Formula; Theory; Remark; Result
CoGa3(001)/iridium(100) interface; r²SCAN+rVV10; -; "interface separation energy 5.12 J/m^2; shortest film–substrate distance 2.50 Å; Φ(CoGa3) − Φ(Ir) -1.56 eV"
dihafnium sulfide (0001)/magnesium germanide (111) interface; r²SCAN+rVV10; this method failed a lab check: work of separation; interface separation energy 1.82 J/m^2
yttrium monosilicide (111)/cubic strontium zirconate (110) interface, coincidence cell 3; r²SCAN+rVV10; this method failed a lab check: work of separation; interface separation energy 1.65 J/m^2
F-43m YNiBi(110) on R-3m B6As(10-11); r²SCAN+rVV10; -; "interface separation energy 2.24 J/m^2; shortest film–substrate distance 2.04 Å; dipole-induced potential shift at the interface -1.38 eV"
Ca2ZnN2(110)/hexagonal gallium nitride (10-10) interface; r²SCAN+rVV10; -; "interface separation energy 1.30 J/m^2; shortest film–substrate distance 2.16 Å; dipole-induced potential shift at the interface -2.18 eV"
Mn3Ga(001)/copper(100) interface; r²SCAN+rVV10; -; "interface separation energy 3.03 J/m^2; shortest film–substrate distance 2.39 Å; Φ(Mn3Ga) − Φ(Cu) -0.488 eV"
praseodymium oxyselenide (0001)/ruthenium monosilicide (100) interface; r²SCAN+rVV10; -; "interface separation energy 1.43 J/m^2; shortest film–substrate distance 1.77 Å; dipole-induced potential shift at the interface -1.33 eV"
Ir3Ge7(110)/InGaAs2(100) [zincblende (110)] interface; r²SCAN+rVV10; this method failed a lab check: work of separation; interface separation energy 1.53 J/m^2
lanthanum niobate (110)/hexagonal cadmium sulfide (11-20) interface; r²SCAN+rVV10; -; "interface separation energy 0.669 J/m^2; shortest film–substrate distance 2.19 Å; dipole-induced potential shift at the interface -1.14 eV"
Pnma CsPbBr3(010) on F-43m InP(110), fit 2; r²SCAN+rVV10; -; "interface separation energy 0.564 J/m^2; shortest film–substrate distance 2.66 Å; dipole-induced potential shift at the interface -0.282 eV"
pentamolybdenum trisilicide (110)/gold(110) interface; r²SCAN+rVV10; -; "interface separation energy 3.21 J/m^2; shortest film–substrate distance 2.50 Å; Φ(Mo5Si3) − Φ(Au) -0.655 eV"
Fm-3m AgCl(111) on P63/mmc BN(0001); r²SCAN+rVV10; -; "interface separation energy 0.311 J/m^2; shortest film–substrate distance 2.95 Å; dipole-induced potential shift at the interface 0.896 eV"
Ag3Sn(100)/YGa2(10-11) interface; r²SCAN+rVV10; -; "interface separation energy 1.72 J/m^2; shortest film–substrate distance 2.62 Å; Φ(Ag3Sn) − Φ(YGa2) 0.451 eV"
lithium zinc nitride (110)/silicon(110) interface, coincidence cell 2; r²SCAN+rVV10; -; "interface separation energy 2.17 J/m^2; shortest film–substrate distance 1.76 Å; dipole-induced potential shift at the interface -2.22 eV"
Hf2Ge(112)/ruthenium(0001) interface; r²SCAN+rVV10; -; "interface separation energy 4.49 J/m^2; shortest film–substrate distance 2.51 Å; Φ(Hf2Ge) − Φ(Ru) -1.42 eV"
zinc telluride (110)/cesium hexachlorostannate (110) interface; r²SCAN+rVV10; -; "interface separation energy 0.115 J/m^2; shortest film–substrate distance 3.53 Å; dipole-induced potential shift at the interface -0.0407 eV"